Within MACE-MPA-0 (machine-learned potential), Fe2CoNi in P4/mmm (-4.5% biaxial strain in the (110) plane) is found to have a volume of 11.0 Å³/atom.